First-principles data

AlB2-type TiB₂, (0001) biaxial strain, ε = +2%
functional: r2SCAN
strain energy: 14.24 meV per atom
mean biaxial stress (tension positive): 12.91 GPa

C11b PdTi₂, (001) in-plane biaxial strain of +1.5%, no out-of-plane cell relaxation
functional: MEAM (force field)
remark: doubtful: it relaxed to a cell whose proportions differ from the given one's by over 8%
strain energy: 6.504 meV per atom
mean biaxial stress (tension positive): 4.171 GPa

GaBP₂ [P-4m2], (001) biaxial strain, ε = -1%
functional: optB88-vdW
strain energy: 2.208 meV per atom
mean biaxial stress (tension positive): -2.216 GPa

KMgH3 [Pm-3m], -2.25% uniaxial strain along [111]
functional: PET-MAD-S 1.6 (machine-learned potential)
strain energy: 2.090 meV per atom
σ (uniaxial, tension positive): -2.400 GPa

zinc-blende ZnSe, (111) biaxial strain, ε = -2%
functional: PET-OMat-S+D3(BJ) (machine-learned potential)
strain energy: 7.382 meV per atom
mean biaxial stress (tension positive): -2.676 GPa

fcc Cu, uniaxially strained by +2% along [111]
functional: PET-OMat-S (machine-learned potential)
strain energy: 2.765 meV per atom
σ (uniaxial, tension positive): 3.696 GPa

wurtzite CdS [P6₃mc], (0001) biaxial strain, ε = +1.5%
functional: PBE+D3(BJ)
strain energy: 3.089 meV per atom
mean biaxial stress (tension positive): 1.353 GPa

B3 BeS, uniaxially strained by +2.4% along [111]
functional: PET-MAD-S 1.6 (machine-learned potential)
strain energy: 5.074 meV per atom
σ (uniaxial, tension positive): 4.613 GPa

tetragonal ZrO₂, (001) in-plane biaxial strain of +3%, no out-of-plane cell relaxation
functional: rigid-ion Morse (force field)
remark: doubtful
strain energy: 44.87 meV per atom
mean biaxial stress (tension positive): 20.26 GPa

Si2GeSn [P-4m2], -2% biaxial strain in the (001) plane
functional: GFN1-xTB (tight binding)
strain energy: 6.092 meV per atom
mean biaxial stress (tension positive): -1.944 GPa

GaBAs2 [P-4m2], +2% biaxial strain in the (001) plane
functional: PBEsol
strain energy: 7.376 meV per atom
mean biaxial stress (tension positive): 3.291 GPa

Ga2AlNAs2 [I-4m2], -1% biaxial strain in the (001) plane
functional: PBE
strain energy: 1.722 meV per atom
mean biaxial stress (tension positive): -1.388 GPa